Computed values

monoclinic hafnia (space group No. 14), complex formed by a substitutional C impurity at the O site and a substitutional N impurity at the O site, charge +1, at a 3-fold site of O, C1 symmetry, local vibrational mode: the only one, mainly a stretch of N-C by r²SCAN (remark: its lab check passed, but had no case like this) → isotopic shift in harmonic frequency on replacing the defect's ¹⁴N with ¹⁵N -20.9 1/cm, harmonic isotope shift ν(¹³C) − ν(¹²C) for substitution of the defect C atom -32.5 1/cm
aluminum nitride (AlN) (space group No. 186), Zn solute atom at an Al lattice site near the I2 SF on (0001), net charge -1 e by r²SCAN (remark: not checked against measurements) → dopant segregation energy at the site closest to the fault plane, taken from the side of the polar fault with the lower dopant energy, negative values meaning segregation is favored 0.146 eV, minimum segregation energy over sites near the planar fault, for the side of the polar fault on which the defect has the lower energy, negative if bound to the fault -0.022 eV
cleavage of the Ge-H bond in GeH(GeH3)2-H (Ge cluster model) by aqueous OH⁻, no further explicit waters, etchant at 1 mol/L, direct path with no adduct by PBE0-D3(BJ)/SMD//B3LYP-D4 (remark: this method missed its lab check; the change with temperature is unreliable; rough, as its top isn't a saddle; with so few waters the separated reactants lie too high, so the etchant seems too reactive; ωB97M-V's barriers for Ge and SiGe are far above those from measured etch rates) → base-10 logarithm of the per-bond Eyring rate in s⁻¹ at 80 °C and an etchant concentration of 1 mol L⁻¹ -0.2
Si0.5Ge0.5(100)-(2×1):H surface (one H per dimer atom), reaction Si-H* + SiH3(NiPr2) → Si-SiH3* + HNiPr2 (ligand exchange on a hydrogen-ended surface), A = 1.22 nm² per surface cell by r²SCAN+rVV10 (remark: not checked against measurements; a higher saddle may lie on the way; one random arrangement of the alloy) → activation barrier from the adsorbed state 0.90 eV, apparent activation energy (TS relative to the separated reactants) 0.45 eV, reverse activation barrier with an intermediate as starting state 0.74 eV, overall barrier height, largest energy difference between any state and a later, higher one, counting desorption 0.90 eV
aqueous cleavage of the Si-O bond of Si(OH)2-O in the ring Si(OH)2O(SiH2O)3 (a cluster model of SiO2) by HF, associative attack at 1 molar etchant, with 3 more water molecules included explicitly by ωB97M-V/C-PCM//B3LYP-D4 (remark: this method missed its lab check) → product-complex free energy at 25 °C, referenced to the free reactants 11.9 kJ/mol
hydroxylated (-111) surface of monoclinic ZrO2, with 4.5 bridging OH groups per nm², full inhibitor layer of pyridine (bound by pyridine → pyridine*), in-plane cell area 1.33 nm², areal density of 3.8 molecules/nm² by transition-state theory on optB88-vdW//r²SCAN+rVV10 (remark: r2SCAN+rVV10 missed its lab check on layers' densities and losses; this layer may not form) → 150 °C rate constant for desorption as the intact molecule, as log10(k/s⁻¹) 5.0, 250 °C rate constant for desorption as the intact molecule, as log10(k/s⁻¹) 7.3, 350 °C rate constant for desorption as the intact molecule, as log10(k/s⁻¹) 8.8, 450 °C rate constant for desorption as the intact molecule, as log10(k/s⁻¹) 9.9
methylated silica glass (SiCOH) with equal numbers of methyl groups and Si atoms (simulation cell Si22C22O33H66), reaction Si-O + HBr → Si-Br + H-O of one molecule with one Si-O bond, scission of a representative 1.63 Å bond, with 3 O and 1 C around the attacked silicon and 2 Si subtending 148° at the leaving oxygen by rev-vdW-DF2 on r²SCAN+rVV10 geometries (remark: the same calculation in r2SCAN+rVV10 missed its lab check on reaction energies; the glass is a bond-switching model) → ΔEr with respect to the isolated gas molecule and the empty glass host (exothermic if < 0) 0.51 eV
gaseous ZrCl2(SMe), name: dichloro(methanethiolato)zirconium by ωB97M-V//ωB97X-D3(BJ) (remark: not checked against measurements; a ground state's spin is unsure) → adiabatic electron affinity (anion optimises to a rearranged structure) 1.31 eV
amorphous InGaZnO4 cooled from the melt at 270 K/ps, nearest metal to an H on metal at interstitial H (charge -1) by LAK ΔSCF on r²SCAN geometries (remark: not checked against measurements; a learned potential made the glass; some sites include a lasting rearrangement of the glass; most sites probably have a lower form) → intersite spread in the chemical shift of the Ga 2p photoelectron binding energy (1σ, restricted to the 12 sites where that atom is Ga) 0.23 eV, intersite spread in the chemical shift of the In 3d photoelectron binding energy (1σ, restricted to the 6 sites where that atom is In) 0.32 eV
short-circuited Ru(0001)/Hf0.5Zr0.5O2(111)/Ru(0001) capacitor with a polar Pca2_1 film, 6 cation planes thick, ordered alloy, hcp Ru strained to fit the film, abrupt single-domain model, polarization counted from cubic fluorite, with 1/2 O added and 1/2 H added for each outermost cation at its top interface, polarized toward the top interface by r²SCAN+rVV10 (remark: not checked against measurements; the film became distorted at an interface) → out-of-plane polarization Pz of the film's central structure, evaluated at zero field with cubic fluorite as the reference 43.0 μC/cm², mid-film electric displacement 45.0 μC/cm², relative change in out-of-plane lattice spacing from bulk to film center at the same in-plane lattice -0.5 %, mean out-of-plane polar shift between the cation and anion sublattices in the bulk 0.17 angstrom
gas-phase reaction ZnMe(SH) → ZnMe + SH by r²SCAN-D4//PBE0-D3(BJ) (remark: not checked against measurements) → reaction enthalpy for bond cleavage at 298 K 356.0 kJ/mol
the gas-phase ligand exchange MoI4 + Si2H6 → MoHI3 + SiH3SiH2I by r²SCAN-D4//ωB97X-D3(BJ) (ωB97X-V for some structures) (remark: not checked against measurements) → enthalpy of activation at 298 K (triplet pathway, from separated reactants) 74.7 kJ/mol
polar orthorhombic (Pca21) HfO2 with Ca on 3.12% of the cation sites and compensating vacancies on 1.56% of the O sites, stress-free, one quasi-random Hf31CaO63 cell, uniform polarization reversal with oxygen crossing the cation planes, through Pbcm by r²SCAN (remark: not checked against measurements) → energy barrier to polarisation reversal, ΔEb 178.0 meV per formula unit, E_reversed − E_initial (dopants fixed in place) -0.1 meV per formula unit, half of the polarisation reversal 2P_s along the c-axis 67.6 μC/cm²
non-defect Hf-O bond near the interface of a-InGaZn4O7 covered by a-HfO2, 0.9 Å into the amorphous HfO2 from interface 1, total charge 0, reaction: Hf-O + H2 → Hf-H + H-O by HSE (remark: one path at one site in one model; the reactants have a lower arrangement; not checked against measurements) → forward barrier height 0.21 eV, energy change of the reaction (products minus reactants) -0.73 eV
a-In–Ga–Zn–O with cation ratio In:Ga:Zn = 1:4:1, Ga atom (bonded to 4 O; 2.92 Å from the defect) at an O vacancy (charge +2; the missing O was bonded to 1 In and 2 Ga; nearest metals Ga at 2.4 Å, In at 2.5 Å, Ga at 2.9 Å, Ga at 2.9 Å and Ga at 3.3 Å) by r²SCAN (remark: such values missed their lab check; a learned potential made the glass) → ⁷¹Ga C_Q 54.6 MHz, asymmetry parameter η of the electric field gradient tensor 0.20
the reaction NH2* → NH* + H* on Si-terminated PtSi(011) (axes b < a < c) by harmonic transition-state theory on r²SCAN+rVV10//rev-vdW-DF2 (remark: the same calculation in rev-vdW-DF2 missed its lab check on barriers; the surface itself rearranges) → base-10 logarithm of the per-site reverse rate constant in s⁻¹ at 300 °C and unit coverages 2.8
gas-phase reaction between Al(CH3)3 and OH yielding Al(CH2)(CH3)2 and H2O by abstraction by ωB97M-V//ωB97X-D3(BJ) → enthalpy of reaction at 298 K -79.0 kJ/mol, Gibbs free energy of reaction at 100 °C and 1 bar -84.5 kJ/mol, Gibbs free energy of reaction at 200 °C and 1 bar -86.4 kJ/mol, Gibbs free energy of reaction at 300 °C and 1 bar -88.4 kJ/mol, Gibbs free energy of reaction at 400 °C and 1 bar -90.4 kJ/mol
amorphous SiO2 surface with an OH density of 4.1 nm⁻², reaction O-H* + MoO2Cl2 → O-MoO2Cl* + HCl at a full inhibitor layer of (3-aminopropyl)triethoxysilane (bound by APTES + H* → SiC7H18NO2* + C2H6O; 1.4 per nm²), A = 1.45 nm² per cell by r²SCAN+rVV10 (remark: an unconfirmed saddle; one patch of a glass that a learned potential made; the slab has a lower form) → length of the reacting H–Cl bond in the transition-state structure 1.70 angstrom, length of the reacting Mo–O bond in the transition-state structure 2.02 angstrom, reacting O-H distance at the transition state, shortest of 3 1.00 angstrom, longest reacting O–H distance at the TS (of 3) 1.77 angstrom, length of the reacting Mo–Cl bond in the transition-state structure 2.72 angstrom
cyclo[C(CHCH2)CHCHCHCH]* → cyclo[C(CHCH2)CCHCHCH]* + H* on Si-terminated IrSi(011) (b < a < c) by harmonic transition-state theory on RPBE//rev-vdW-DF2 → lg(k_fwd/s⁻¹) at 200 °C 3.8, lg(k_fwd/s⁻¹) at 300 °C 5.5, lg(k_fwd/s⁻¹) at 400 °C 6.8, base-10 logarithm of the per-site reverse rate constant in s⁻¹ at 300 °C and unit coverages 6.0
gaseous GeH3(CF3) by PBE0-D3(BJ) → central-atom-to-ligand Ge-H distance 1.521 angstrom, central-atom-to-ligand Ge-C distance 2.000 angstrom, central Ge atomic charge from intrinsic atomic orbitals 0.45 e, net Bader charge on the Ge center 1.43 e
body-centered cubic molybdenum, diffusion of Mo-site Ga via Mo vacancies, path: the lowest for long-range travel by RPBE → diffusion barrier 1.41 eV
the product complex of the gas-phase reaction Hf(CH3O)(MeCp)2(CH3) + cyclo[NHSiH2NHSiH2] → Hf(cyclo[NSiH2NHSiH2])(MeCp)2(CH3) + CH3OH, singlet; second reactant: a molecular model of a silazane ring of two Si; surface modeled: silicon nitride by ωB97X-D3(BJ) → Hf-O bond length (bond that breaks during the reaction) 3.69 angstrom, Hf–O Mayer BO (bond cleaved in the reaction) 0.08, H-N bond length (bond that breaks during the reaction) 1.97 angstrom, H–N Mayer BO (bond cleaved in the reaction) 0.06, Hf-N internuclear distance for the bond formed in going from reactants to products 2.09 angstrom, Mayer bond order of the Hf–N bond formed in the reaction 0.84
gas-phase dissociation BCl3(OMe2) → BCl3 + Me2O by CCSD(T)//ωB97X-D3(BJ) (remark: not checked against measurements) → energy required to break the bond at T = 0 K 0.58 eV
ScAl7N8 (space group Cm), Cr on Al's site, an ordered alloy, on the 2a site with 4 N neighbours at a mean 1.91 Å, in the growth that favours it most, with chemical potentials relative to the elements of 0 eV for Cr and -1.46 eV for Al by r²SCAN with HSE06 band edges (remark: the host itself is unstable; the chemical potentials are unsure; an unsure finite-size correction; not checked against measurements) → E_f(q = +3, EF = E_VBM) -2.59 eV, E_f(q = -3, EF = E_VBM) 16.15 eV
non-crystalline Si3N4 with 4.3 surface NH2 and 4.3 surface NH per square nanometer, reaction N-H* + Si(nPr)Cl3 → N-Si(nPr)Cl2* + HCl (Si(nPr)Cl3 = trichloro(propyl)silane), A = 1.16 nm², P = 10 Pa by transition-state theory on ωB97M-V//r²SCAN+rVV10 (remark: r2SCAN+rVV10 missed its lab check on sticking probabilities; its edge-sharing tetrahedra may be unusually reactive; one patch of a glass that a learned potential made; the slab has a lower form) → log10(r_net / s⁻¹) per site at 150 °C, competing reactions neglected -1.2, log10(r_net / s⁻¹) per site at 250 °C, competing reactions neglected -1.6, log10(r_net / s⁻¹) per site at 350 °C, competing reactions neglected -1.8, log10(r_net / s⁻¹) per site at 450 °C, competing reactions neglected -1.9
ruthenium aluminide (RuAl) (space group No. 221), uniaxial tension along [100] superimposed on a constant hydrostatic pressure of 8 GPa, other stress components relaxed, stress and strain relative to the hydrostatic state by r²SCAN → shortest Ru–Ru bond length at peak stress among bonds present in the unstrained crystal 2.82 angstrom, longest Ru–Ru bond length at peak stress (bonds as defined in the unstrained crystal) 3.43 angstrom, shortest Al–Al bond length at peak stress among bonds present in the unstrained crystal 2.82 angstrom, longest Al–Al bond length at peak stress (bonds as defined in the unstrained crystal) 3.43 angstrom, shortest Ru–Al bond length at peak stress among bonds present in the unstrained crystal 2.63 angstrom, largest separation of initially neighbouring ruthenium and aluminum atoms at the highest stress reached 2.63 angstrom
silicon dangling bond with two Si neighbors and one O neighbor, near the interface of a HfO2/SiO2 bilayer on Si(001), 0.5 Å into the Si from interface 4, the lower (001) face of Si against SiO2, total charge 0, reaction: Si• + H2O → Si-OH + H by HISS (remark: one path at one site in one model; the molecule starts bonded to another atom; the released atom ends up bonded, not free; not checked against measurements) → forward barrier height 1.63 eV, energy change of the reaction (products minus reactants) -0.16 eV
Ta(CH3)2* dissociation to Ta(CH3)* + CH3* on TaSi2(10-12)-Si by optB88-vdW//rev-vdW-DF2 (remark: the same calculation in rev-vdW-DF2 missed its lab check) → forward activation barrier from the adsorbed reactant 0.21 eV
clean TiN(100), reaction Mo(NtBu)2(NMe2)2 → Mo(NtBu)2(NMe2)* + NMe2* (Mo(NtBu)2(NMe2)2 = bis(tert-butylimido)bis(dimethylamido)molybdenum) at a full inhibitor layer of bis(dimethylamino)dimethylsilane (bound by SiMe2(NMe2)2 → SiC4H12N* + C2H6N*; 1.1 per nm²), A = 1.78 nm² per cell by rev-vdW-DF2//r²SCAN+rVV10 (remark: not checked against measurements; a product has no bond to the surface, and might desorb) → reaction energy with the products still adsorbed, referenced to the separated reactants 0.22 eV
free pair of neutral palladium and lead atoms, lowest-lying state found, measured from the free-atom dissociation limit by scalar-relativistic PBE0 (remark: not checked against measurements) → pair potential V(r) at r = 0.4 Å 8357.9 eV, pair potential V(r) at r = 0.45 Å 5840.2 eV, pair potential V(r) at r = 0.5 Å 4215.8 eV, pair potential V(r) at r = 0.6 Å 2356.4 eV, pair potential V(r) at r = 0.7 Å 1364.0 eV, pair potential V(r) at r = 0.8 Å 808.7 eV
solid Al2(C7H17N2O)2(Me)4 (C7H17N2O has SMILES CN(C)CC([O-])CN(C)C), molecular crystal, space group P-1, 1 formula unit per primitive cell, hypothetical packing copied from the In analogue, an ordered model of a disordered crystal by rev-vdW-DF2 → calculated density 1.130 g/cm3
vacancy-compensated Lu-doped ZrO2 (monoclinic, P21/c) with 6.25% Lu on cation sites and 1.56% vacancies on O sites, cell and ions relaxed to zero stress, single Zr30Lu2O63 SQS cell by DFT-LDA → average low-frequency dielectric constant at constant strain 19.0, smallest eigenvalue of the static εr tensor at zero strain change 15.8, intermediate principal static κ at fixed strain 19.8, largest principal static dielectric constant at fixed strain 21.5